Sc$_{6}$ReO$_{12}$ in R$\bar{3}$, $\mathrm{V_{O}}$[0] center (3-fold site), 38-atom cell; HSE12s; calculated energy of the lowest unoccupied state relative to the highest occupied state 2.114 eV; net magnetic moment of the simulation cell (spin only) 4 μB; largest single-site spin moment (m$_{max}$) 1.133 μB
Mn$_{2}$CuAs$_{2}$O$_{8}$ in P$\bar{1}$; hybrid DFT (HSE06); calculated energy of the lowest unoccupied state relative to the highest occupied state 2.347 eV; largest single-site spin moment (m$_{max}$) 4.593 μB
InGa$_{2}$AlSb$_{4}$ in I$\bar{4}$, $\mathrm{Sb_{Al}}$[0] center, 32-atom cell; hybrid DFT (HSE06); calculated energy of the lowest unoccupied state relative to the highest occupied state 0.000 eV
stannite Cu2ZnGeS4 in I-42m, V substituting for Ge, 1 in 4; DD-PBE0; calculated energy of the lowest unoccupied state relative to the highest occupied state 0.953 eV; net magnetic moment of the simulation cell (spin only) 1 μB; largest single-site spin moment (m$_{max}$) 1.140 μB
Hf$_{2}$WIrO$_{8}$ in Cmmm, $\mathrm{W_{Hf}}$[0] center, 24-atom cell; vdW-DF-cx (remark: doubtful: the moment doesn't fit the electron count, so bands are partly filled on this k-mesh); calculated energy of the lowest unoccupied state relative to the highest occupied state 0.000 eV
Na3Bi in P-3c1, Ge substituting for Bi, 1 in 6; DFT (r2SCAN); calculated energy of the lowest unoccupied state relative to the highest occupied state 0.000 eV
Ga$_{7}$N$_{2}$P$_{3}$As$_{2}$ in P1, $\mathrm{O_{N}}$ center (site 2 of 2), 1 in 4; AM05; calculated energy of the lowest unoccupied state relative to the highest occupied state 0.000 eV
ZrTiGe$_{2}$Te$_{2}$ in P4mm; hybrid DFT (HSE06); calculated energy of the lowest unoccupied state relative to the highest occupied state 0.000 eV
WMoSe$_{3}$Te in P$\bar{3}$m1, $\mathrm{P_{Se}}$ center (site 1 of 3), 1 in 24; vdW-DF2; calculated energy of the lowest unoccupied state relative to the highest occupied state 0.000 eV
Ba$_{3}$UAgS$_{6}$ in R$\bar{3}$c; HLE16; calculated energy of the lowest unoccupied state relative to the highest occupied state 0.728 eV
Rb$_{2}$CdSe$_{2}$O$_{6}$ in R$\bar{3}$m, $\mathrm{P_{O}}$ center, 1 in 24; DD-r2SCANH; calculated energy of the lowest unoccupied state relative to the highest occupied state 3.513 eV; net magnetic moment of the simulation cell (spin only) 1 μB; largest single-site spin moment (m$_{max}$) 0.454 μB
Zn$_{4}$S$_{2}$SeTe in P3m1, $\mathrm{Zn_{Te}}$[0] center (site 1 of 2), 48-atom cell; AM05; calculated energy of the lowest unoccupied state relative to the highest occupied state 0.000 eV
Co$_{3}$Si$_{7}$ in Im$\bar{3}$m, $\mathrm{Ga_{Si}}$ center (4-fold site), 1 in 28; r2SCAN+rVV10; calculated energy of the lowest unoccupied state relative to the highest occupied state 0.000 eV
InGa7As8 in Pm, neutral As vacancy (site 8 of 8), 32-atom cell; DFT (PBEsol); calculated energy of the lowest unoccupied state relative to the highest occupied state 0.000 eV
chalcopyrite CdGeP2 in I-42d, Mg substituting for Ge, 1 in 8; hybrid DFT (HSE06); calculated energy of the lowest unoccupied state relative to the highest occupied state 0.000 eV
Ga$_{3}$AlTeSe$_{3}$ in P3m1, $\mathrm{V_{Al}}$[0] center (next to 1 Ga and 3 Te), 64-atom cell; DFT (LDA) (remark: doubtful: the moment doesn't fit the electron count, so bands are partly filled on this k-mesh); calculated energy of the lowest unoccupied state relative to the highest occupied state 0.000 eV
Ga$_{4}$Al$_{3}$P$_{4}$As$_{3}$ in Imm2, $\mathrm{As_{Al}}$[0] center (site 1 of 3), 28-atom cell; EV93; calculated energy of the lowest unoccupied state relative to the highest occupied state 0.000 eV
TaCsP2O8 in #12, neutral interstitial P (P_i), supercell of 48 atoms; DD-RSH-CAM; calculated energy of the lowest unoccupied state relative to the highest occupied state 3.960 eV; net magnetic moment of the simulation cell (spin only) 1 μB; largest single-site spin moment (m$_{max}$) 0.250 μB
Sn$_{2}$Sb$_{2}$Te$_{5}$ in P$\bar{3}$m1, $\mathrm{H_{i}}$[0] center, 36-atom cell; rev-vdW-DF2; calculated energy of the lowest unoccupied state relative to the highest occupied state 0.000 eV
LaRhC2 in P41, neutral Rh vacancy, 32-atom cell; DFT (r2SCAN); calculated energy of the lowest unoccupied state relative to the highest occupied state 0.000 eV
Ba2P7Br in P21/m, Ge substituting for P (site 5 of 5), 1 in 28; DFT (PBEsol); calculated energy of the lowest unoccupied state relative to the highest occupied state 0.000 eV
SrHOI in C2/m, $\mathrm{Rb_{Sr}}$ center, 1 in 8; DD-r2SCANH; calculated energy of the lowest unoccupied state relative to the highest occupied state 0.000 eV
Ga$_{2}$PAs in P2$_{1}$/m, $\mathrm{V_{P}}$[0] center, 32-atom cell; DFT (r2SCAN); calculated energy of the lowest unoccupied state relative to the highest occupied state 0.000 eV
InGa2As3 in P31m; OFR2; calculated energy of the lowest unoccupied state relative to the highest occupied state 0.180 eV
Pb$_{2}$Sn$_{2}$SSe$_{3}$ in R$\bar{3}$m; DFT (r2SCAN); calculated energy of the lowest unoccupied state relative to the highest occupied state 0.087 eV
SiC (carborundum) in P3m1, $\mathrm{Co_{Si}}$ center (site 4 of 5), 1 in 20; HSE03 (remark: doubtful: the step to a band edge, which was taken from another method's bands, may not hold here); calculated energy of the lowest unoccupied state relative to the highest occupied state 0.000 eV
MgCd$_{2}$Hg$_{4}$Te$_{7}$ in Cm, $\mathrm{Sb_{Te}}$ center (next to 3 Cd and 1 Hg), 1 in 21; DFT (PBEsol); calculated energy of the lowest unoccupied state relative to the highest occupied state 0.000 eV
stannite copper cadmium tin sulphide in I$\bar{4}$2m; hybrid DFT (HSE06); calculated energy of the lowest unoccupied state relative to the highest occupied state 1.013 eV
HfTiB$_{4}$ in I$\bar{4}$m2, $\mathrm{Ag_{Ti}}$ center, 1 in 9; DFT (PBEsol); calculated energy of the lowest unoccupied state relative to the highest occupied state 0.000 eV
MgVO$_{3}$ in Cmcm, $\mathrm{Ge_{Mg}}$ center, 1 in 8; DFT (PBEsol); calculated energy of the lowest unoccupied state relative to the highest occupied state 0.872 eV
InGa$_{7}$TeSe$_{7}$ in P3m1, $\mathrm{Sb_{Se}}$ center (site 3 of 7), 1 in 21; N12 (remark: doubtful: the moment doesn't fit the electron count, so bands are partly filled on this k-mesh); calculated energy of the lowest unoccupied state relative to the highest occupied state 0.000 eV
Sc$_{7}$InN$_{8}$ in P4/mmm, $\mathrm{Y_{Sc}}$ center (site 1 of 4), 7.14% Y; DFT (LDA); calculated energy of the lowest unoccupied state relative to the highest occupied state 0.000 eV